Computed values

| Compound | Symmetry | experiment | Theory | Formation energy [eV/atom] |
|---|---|---|---|---|
| spinel CoFe2O4 | - | formation enthalpy -1088.7 kJ/mol (cubic, 298 K) | r²SCAN+U | -1.59 |
| Cu3VS3 | P42/mnm, no. 136 | - | r²SCAN+rVV10 | -0.51 |